Simulation summary

With DFT (PBEsol), we obtain for a (1 1 0)-oriented Fr3IrF6 surface in Fm-3m, cubic (thickness t = 6.8 Å) (remark: doubtful: the cells may differ in a second way, such as a distortion that only some of them made, so their differences needn't come from the stated change) a specific surface energy of 0.2 J m-2.

Calculations on a (0 1 0)-oriented Ag2GeSSe2 surface in Cmc2_1, orthorhombic (thickness t = 10.7 Å) with HSE06 hybrid DFT yield a specific surface energy of 0.2 J m-2.

Calculations on a (1 1 0)-oriented Y3ScIr4 surface in P4/mmm, tetragonal (thickness t = 11.6 Å) with r2SCAN meta-GGA yield a specific surface energy of 1.7 J m-2.

With PET-OMAD-S (machine-learned potential), we obtain for the (11-20) surface of MgGeSb2 in P3m1 (6.6 Å film) a specific surface energy of 0.3 J m-2.

Calculations on a (0 1 0)-oriented GaAlBAs3 surface in Cm, monoclinic (thickness t = 5.6 Å) with r2SCAN+rVV10 yield a specific surface energy of 1.0 J m-2.

Calculations on a (0001)-oriented Nb2Mo3 surface in R-3m, rhombohedral (thickness t = 9.2 Å) with rMS-RPBEl (remark: doubtful: it includes the strain energy of another functional's geometry) yield a specific surface energy of 3.4 J m-2.

With HSE06 hybrid DFT, we obtain for a (1 0 0)-oriented rubidium tin trichloride surface in P2_1/m, monoclinic (thickness t = 22.0 Å) a specific surface energy of 0.1 J m-2.

Calculations on a (1 1 0)-oriented ordered Sr0.8Ca0.2Te surface in I4/mmm, tetragonal (thickness t = 6.6 Å) with MACE-MPA-0 (machine-learned potential) yield a specific surface energy of 0.3 J m-2.

Calculations on a (11-20)-oriented CoAg surface in P3m1, trigonal (thickness t = 6.7 Å) with DFT (PBEsol) yield a specific surface energy of 1.5 J m-2.

With MACE-MPA-0 (machine-learned potential), we obtain for the (100) surface of Fe2Pt2Ni3 in C2/m (8.1 Å film) a specific surface energy of 2.3 J m-2.

Calculations on a (1 1 0)-oriented CaMgAu2 surface in P4/mmm, tetragonal (thickness t = 7.2 Å) with PET-OMAD-S (machine-learned potential) yield a specific surface energy of 0.7 J m-2.

With r2SCAN+SOC, we obtain for the (100) surface of BeCdSe2 in Pmn21 (7.8 Å film) (remark: doubtful: it includes the strain energy of another functional's geometry) a specific surface energy of 0.3 J m-2.

With r2SCAN+SOC, we obtain for the (110) surface of YAuCuIn in F-43m (9.5 Å film) (remark: doubtful: it includes the strain energy of another functional's geometry) a specific surface energy of 1.1 J m-2.

With DFT (PBEsol), we obtain for a (1 1 0)-oriented La4HfAs5 surface in I4, tetragonal (thickness t = 13.3 Å) a specific surface energy of 1.0 J m-2.

With r2SCAN meta-GGA, we obtain for the (100) surface of ZrPd6Au2 in C2/m (12.6 Å film) a specific surface energy of 1.6 J m-2.

Calculations on the (110) surface of Ti8Ta in I4/mmm (18.4 Å film) with DFT (PBEsol) yield a specific surface energy of 1.8 J m-2.